Simulation summary

Formula & Symmetry & Method & Result \\
\hline
Na2LiHgF6 & P1 & r2SCAN meta-GGA & Hg 5d electron count per atom (filled states) 9.5; occupied Hg 5d band centre relative to the VBM -5.12 eV; F 2p electron count per atom (filled states) 5.7; occupied F 2p band centre relative to the VBM -2.19 eV \\
BiCmCl6 & C2, monoclinic & r2SCAN+rVV10 & Cl 3p electron count per atom (filled states) 5.4; occupied Cl 3p band centre relative to the VBM -1.72 eV \\
Ce2RhIn8 & P4/mmm & r2SCAN meta-GGA & Ce 5d electron count per atom (filled states) 2.6; centre of gravity of the occupied Ce 5d states with respect to the Fermi energy -2.24 eV; Ce 4f electron count per atom (filled states) 1.1; centre of gravity of the occupied Ce 4f states with respect to the Fermi energy -0.44 eV; Rh 4d electron count per atom (filled states) 8.4; centre of gravity of the occupied Rh 4d states with respect to the Fermi energy -2.39 eV \\
YPdSb & P63mc & r2SCAN meta-GGA & Sb 5p electron count per atom (filled states) 3.8; centre of gravity of the occupied Sb 5p states with respect to the Fermi energy -3.74 eV \\
Cu2PdSe3 & C2/m, monoclinic & r2SCAN meta-GGA & Cu 3d electron count per atom (filled states) 9.6; centre of gravity of the occupied Cu 3d states with respect to the Fermi energy -2.83 eV; Pd 4d electron count per atom (filled states) 8.9; centre of gravity of the occupied Pd 4d states with respect to the Fermi energy -3.43 eV; Se 4p electron count per atom (filled states) 4.5; centre of gravity of the occupied Se 4p states with respect to the Fermi energy -3.58 eV \\
Ag6SnBi & Pmm2 & r2SCAN meta-GGA & Ag 4d electron count per atom (filled states) 9.9; centre of gravity of the occupied Ag 4d states with respect to the Fermi energy -5.03 eV; Sn 5s electron count per atom (filled states) 1.7; centre of gravity of the occupied Sn 5s states with respect to the Fermi energy -7.51 eV; Sn 5p electron count per atom (filled states) 3.2; centre of gravity of the occupied Sn 5p states with respect to the Fermi energy -3.24 eV \\
SiO2 & P21/c, monoclinic & r2SCAN meta-GGA & Si 3p electron count per atom (filled states) 0.9; occupied Si 3p band centre relative to the VBM -4.63 eV; O 2p electron count per atom (filled states) 5.2; occupied O 2p band centre relative to the VBM -2.76 eV \\
ScU3O10 & P-1, triclinic & r2SCAN+U & Sc 3d electron count per atom (filled states) 1.1; occupied Sc 3d band centre relative to the VBM -3.70 eV; U 6d electron count per atom (filled states) 1.6; occupied U 6d band centre relative to the VBM -4.32 eV; U 5f electron count per atom (filled states) 2.5; occupied U 5f band centre relative to the VBM -2.73 eV \\